First-principles data

Q: What does PET-OMat-S (machine-learned potential) give for VMoN2 [P-6m2]?
A: The bulk modulus B0 is 347 GPa.

Q: What does PET-OMat-S (machine-learned potential) give for ordered Mg0.25Cd0.75S0.5Te0.25Se0.25 [Pm]?
A: The bulk modulus B0 is 45 GPa.

Task: estimate the PBEsol result for Al3B3Sb4As2 [P3m1].
Answer: bulk modulus B0 72 GPa

Q: What does r2SCAN give for YScCSe [P63mc]?
A: The bulk modulus B0 is 112 GPa.